Simulation summary

At the HSE06 ΔSCF on r2SCAN+rVV10 geometries level, a C atom (bonded to 3 H and C) of intact adsorbed EtSH on bare In0.5Ga0.5As (110) substrate (coverage = 0.69/nm2) (remark: its lab check passed, but had no case like this; the alloy is an ordered stand-in) shows a C 1s BE (vs. E_vac of the adsorbate-free surface, one-point calibration to experiment) of 290.20 eV.

At the r2SCAN ΔSCF on r2SCAN+rVV10 geometries level, a C atom (bonded to 3 H and O) of intact adsorbed MeOH on bare β-Ga2O3(010) (coverage 0.73 per nm²) (remark: its lab check passed, but had no case like this; the surface is metastable, as it has a lower form) shows a C 1s BE (vs. E_vac of the adsorbate-free surface, one-point calibration to experiment) of 292.62 eV.

According to r2SCAN ΔSCF on r2SCAN+rVV10 geometries, a C atom (bonded to O and 2 Co) of intact adsorbed dicobalt hexacarbonyl tert-butylacetylene on clean Ge(100)-p(2×2) surface with asymmetric dimers (coverage = 0.78/nm2) (remark: its lab check passed, but had no case like this; partly dissociated, with a bond stretched by over 18%; less sure, as electrons probably drifted into a level that the hole pulls down) has a C 1s BE (vs. E_vac of the adsorbate-free surface, one-point calibration to experiment) of 291.37 eV.

At the PBEsol ΔSCF on r2SCAN+rVV10 geometries level, a C atom (in C6H16NSi; bonded to H, 2 C and N; one of 2 alike) of reacted SiH3(NiPr2) (split into C6H16NSi (on Ga and N) and H (on Ga)) on bare GaN (10-10) substrate (coverage = 1.01/nm2) (remark: its lab check passed, but had no case like this; other products may be lower) shows a C 1s BE (vs. E_vac of the adsorbate-free surface, one-point calibration to experiment) of 291.46 eV.

At the RPBE ΔSCF on r2SCAN+rVV10 geometries level, a C atom (bonded to 3 H and N; one of 4 alike) of intact adsorbed SiMe2(NMe2)2 on uncovered (111) face of palladium (coverage = 0.95/nm2) (remark: its lab check passed, but had no case like this) shows a C 1s binding energy (referenced to the Fermi level, calibrated to one measured line) of 285.41 eV.

At the r2SCAN ΔSCF on r2SCAN+rVV10 geometries level, a C atom (bonded to H and C, and to 2 Ir of the surface) of intact adsorbed C2H2 on Ir(111), with a quarter layer of O in fcc hollows (2×2) (coverage 0.98 per nm²) (remark: a bond of the surface opens) shows a C 1s binding energy (referenced to the Fermi level, calibrated to one measured line) of 283.36 eV.

At the PBEsol ΔSCF on r2SCAN+rVV10 geometries level, a C atom (bonded to 3 H and C; one of 4 alike) of intact adsorbed Hf(NEtMe)4 on uncovered (111) face of copper (coverage = 0.67/nm2) (remark: its lab check passed, but had no case like this; the hole is probably overscreened in this small cell; a charge-transfer final state, so the main line may lie higher) shows a C 1s binding energy (referenced to the Fermi level, calibrated to one measured line) of 285.62 eV.

At the RPBE ΔSCF on r2SCAN+rVV10 geometries level, a C atom (bonded to H, 2 C and Ru, and to Mo of the surface) of intact adsorbed Ru(EtCp)2 on bare Mo(110) (coverage 0.89 per nm²) (remark: its lab check passed, but had no case like this; partly dissociated, with a bond stretched by over 18%) shows a C 1s binding energy (referenced to the Fermi level, calibrated to one measured line) of 284.25 eV.

At the r2SCAN ΔSCF on r2SCAN+rVV10 geometries level, a C atom (bonded to 2 H, O and C; one of 4 alike) of intact adsorbed Si(OEt)4 on bare NiSi(010), in the setting Pnma, whose b is the shortest axis (coverage 0.44 per nm²) (remark: its lab check passed, but had no case like this; the thin slab distorts; the surface is metastable, as it has a lower form) shows a C 1s binding energy (referenced to the Fermi level, calibrated to one measured line) of 287.35 eV.

According to r2SCAN ΔSCF on r2SCAN+rVV10 geometries, a C atom (in C2H6Ga; bonded to 3 H and Ga; one of 2 alike) of reacted GaMe3 (split into C2H6ClGa (with Cl from the slab, with no bond to the surface) and CH3 (on Si)) on α-cristobalite SiO2(101) with 4.9 Cl per nm² (coverage 0.61 per nm²) (remark: its lab check passed, but had no case like this; other products may be lower) has a C 1s BE (vs. E_vac of the adsorbate-free surface, one-point calibration to experiment) of 289.53 eV.

At the PBEsol ΔSCF on r2SCAN+rVV10 geometries level, a C atom (in C4H12N2Ti; bonded to 3 H and N; one of 4 alike) of the adsorbed product of the step O-H* + O-Ti(NMe2)3* → (O)2Ti(NMe2)2* + HNMe2 (earlier: Ti(NMe2)4 binds at O-H and loses NMe2 as HNMe2) on amorphous Ta2O5 bearing 4.7 OH groups per square nanometer (coverage = 0.79/nm2) (remark: its lab check passed, but had no case like this; one small patch, and a learned potential made the glass; the surface is metastable, as it has a lower form; the product may have lower forms) shows a C 1s BE (vs. E_vac of the adsorbate-free surface, one-point calibration to experiment) of 289.94 eV.

At the HSE06 ΔSCF on r2SCAN+rVV10 geometries level, a C atom (in C8H20N2Ti; bonded to 3 H and C; one of 4 alike) of the adsorbed product of the step O-H* + O-Ti(NEt2)3* → (O)2Ti(NEt2)2* + HNEt2 (earlier: Ti(NEt2)4 binds at O-H and loses NEt2 as HNEt2) on OH-terminated anatase TiO2(001) (4.7 terminal OH nm⁻²) (coverage = 0.78/nm2) (remark: its lab check passed, but had no case like this; the real surface's full reconstruction is left out; the product may have lower forms) shows a C 1s BE (vs. E_vac of the adsorbate-free surface, one-point calibration to experiment) of 290.22 eV.

At the PBEsol ΔSCF on r2SCAN+rVV10 geometries level, a C atom (in C2H3O2; bonded to 2 O and C) of the adsorbed product of the step OH* + AcOH → OAc* + H2O on hydroxylated hexagonal La2O3(0001), with 10.0 OH per nm² (coverage 0.83 per nm²) (remark: its lab check passed, but had no case like this; one of several forms of this termination; the surface is metastable, as it has a lower form; the product may have lower forms; a little less sure, as it converged slowly) shows a C 1s BE (vs. E_vac of the adsorbate-free surface, one-point calibration to experiment) of 292.50 eV.

At the PBEsol ΔSCF on r2SCAN+rVV10 geometries level, a C atom (in C4F5; bonded to F and 2 C; one of 2 alike) of reacted octafluorocyclobutane (split into C4F5 (on N and Si) and 3 × F (on Si)) on bare (0001)-oriented β-Si3N4 surface (coverage = 0.67/nm2) (remark: its lab check passed, but had no case like this; the surface is metastable, as it has a lower form; other products may be lower; less sure, as electrons probably drifted into a level that the hole pulls down) shows a C 1s BE (vs. E_vac of the adsorbate-free surface, one-point calibration to experiment) of 293.72 eV.

At the PBEsol ΔSCF on r2SCAN+rVV10 geometries level, a C atom (bonded to 3 F and C; one of 2 alike) of intact adsorbed hexafluoroacetylacetone (enol) on uncovered (110) face of tantalum (coverage = 0.81/nm2) (remark: its lab check passed, but had no case like this) shows a C 1s binding energy (referenced to the Fermi level, calibrated to one measured line) of 291.43 eV.

According to r2SCAN ΔSCF on r2SCAN+rVV10 geometries, a C atom (in C6H7N; bonded to H and 2 C; one of 5 alike) of reacted aniline (bonded to the surface, from which H2S came loose) on zinc-blende ZnS(110), with one H2S for each top Zn, a third of them split into SH and H (coverage 0.82 per nm²) (remark: its lab check passed, but had no case like this; the surface is metastable, as it has a lower form; other products may be lower) has a C 1s BE (vs. E_vac of the adsorbate-free surface, one-point calibration to experiment) of 289.40 eV.

According to RPBE ΔSCF on r2SCAN+rVV10 geometries, a C atom (bonded to 3 H and Si; one of 3 alike) of intact adsorbed SiHMe3 on clean cubic TaN(100) in a distorted geometry (coverage = 0.65/nm2) (remark: its lab check passed, but had no case like this; the thin slab distorts; the surface is metastable, as it has a lower form; the slab is probably too thin, so it may be 0.4 eV off; at best metastable, as a reacted form is lower; the hole is probably overscreened in this small cell) has a C 1s binding energy (referenced to the Fermi level, calibrated to one measured line) of 285.47 eV.

According to r2SCAN ΔSCF on r2SCAN+rVV10 geometries, a C atom (in C6H14O3V; bonded to H, O and 2 C; one of 2 alike) of the adsorbed product of the step Si-H* + VO(OiPr)3 → Si-VO(OiPr)2* + iPrOH on Si(100)-(2×1) with two H atoms per dimer, one at each end (coverage = 0.85/nm2) (remark: its lab check passed, but had no case like this; the product may have lower forms) has a C 1s BE (vs. E_vac of the adsorbate-free surface, one-point calibration to experiment) of 291.24 eV.

At the RPBE ΔSCF on r2SCAN+rVV10 geometries level, a C atom (bonded to O and W, and to 3 W of the surface; C-O 1.38 Å, C-W 2.59 Å, C-surface W 2.02 to 2.29 Å; one of 2 alike) of intact adsorbed W(CO)6 on bare W(110) (coverage 0.88 per nm²) (remark: its lab check passed, but had no case like this; partly dissociated, with a bond stretched by over 18%; at best metastable, as a reacted form is lower) shows a C 1s binding energy (referenced to the Fermi level, calibrated to one measured line) of 284.38 eV.

At the r2SCAN ΔSCF on r2SCAN+rVV10 geometries level, a C atom (bonded to 2 H and C, and to 2 Co of the surface; one of 2 alike) of intact adsorbed C2H4 on uncovered (0001) face of cobalt (coverage = 1.19/nm2) shows a C 1s binding energy (referenced to the Fermi level, calibrated to one measured line) of 284.03 eV.

At the PBEsol ΔSCF on r2SCAN+rVV10 geometries level, a C atom (bonded to 2 H and 2 C) of intact adsorbed EtCOOH on bare monoclinic HfO2(-111) (coverage 0.76 per nm²) (remark: its lab check passed, but had no case like this; at best metastable, as a reacted form is lower; a bond of the surface opens) shows a C 1s BE (vs. E_vac of the adsorbate-free surface, one-point calibration to experiment) of 290.09 eV.

At the r2SCAN ΔSCF on r2SCAN+rVV10 geometries level, a C atom (bonded to H and 2 C; one of 4 alike) of intact adsorbed benzotriazole on clean CoSi2(111) surface with Si–Co–Si trilayer termination (coverage = 0.91/nm2) (remark: its lab check passed, but had no case like this) shows a C 1s binding energy (referenced to the Fermi level, calibrated to one measured line) of 284.61 eV.

According to r2SCAN ΔSCF on r2SCAN+rVV10 geometries, a C atom (in C2H5Zn; bonded to 3 H and C) of the adsorbed product of the step O-H* + ZnEt2 → O-ZnEt* + C2H6 on Si0.5Ge0.5(100), with OH on each dimer's Si and H on its Ge, on alternate sides of the row (coverage 0.82 per nm²) (remark: its lab check passed, but had no case like this; one random arrangement of the alloy; the product may have lower forms) has a C 1s BE (vs. E_vac of the adsorbate-free surface, one-point calibration to experiment) of 289.71 eV.

At the RPBE ΔSCF on r2SCAN+rVV10 geometries level, a C atom (in C5HF4O2; bonded to H and 2 C, and to 2 Ti of the surface) of reacted hexafluoroacetylacetone (enol) (split into C5HF4O2 (on Ti), 2 × F (on Ti) and H (on Ti)) on uncovered (0001) face of titanium (coverage = 0.84/nm2) (remark: its lab check passed, but had no case like this; other products may be lower) shows a C 1s binding energy (referenced to the Fermi level, calibrated to one measured line) of 284.66 eV.